DFT results

ordered PtS0.75Se1.25, N at the Se position (site 4 of 5) in a sheet, N doping level: 6.67% by GAM (remark: doubtful) -> work function 5.15 eV
trigonal Pd4Ag5Sn3 (P3m1, #156), Cd at the Ag position (site 2 of 5), substitution level 1/20 by DFT (r2SCAN) -> lattice constant a 3.119 angstrom, length of lattice vector c 26.41 angstrom, doped-site bond distance d_avg, averaged over the 12 nearest neighbours 3.074 angstrom, change in average atomic volume 0.703 %
tetragonal Sc2TiN3 (I4/mmm, #139) by DFT (r2SCAN) -> lattice constant a 3.117 angstrom, length of lattice vector c 13.16 angstrom
orthorhombic SnGeTe3(010) surface (Ima2, #46), 18.9 Å thick film by DFT-PBEsol -> average nearest-neighbor distance 2.853 angstrom, separation of the film's two opposite outermost atomic planes 16.51 angstrom, smallest interatomic separation 2.748 angstrom